{"formula": "clean W(110)", "case": "etch step CH3F(g) → CH3 (on 3 W) + F (on 1 W) (CH3F breaking its C-F bond), 1.13 nm² cell", "xc": "r2SCAN+rVV10", "remark": "not checked against measurements", "pre-reaction adsorption energy, negative for a bound state [eV]": -0.47, "reaction energy relative to the separated reactants [eV]": -2.90}
{"formula": "fluorinated α-Al2O3(0001), with 5.1 terminal F and 5.1 bridging F per nm²", "case": "etch step *AlF2 + *O + HF(g) + H2O(g) → *AlF2-F + *O-H + H2O(g) (HF splitting its H-F bond over AlF2 and O, with H2O as the proton's relay), 1.37 nm² cell", "xc": "r2SCAN+rVV10", "remark": "not checked against measurements", "energy of reaction for the most favourable site examined, with reactants and products at infinite separation [eV]": -0.80}